Computed values

Crystal & System & Method & Isotropic on-site force constant of Pd [eV/Å²] \\
\hline
MgO (magnesium oxide) & palladium dopant on a magnesium site, q = +2 & HSE06 & 41.0 \\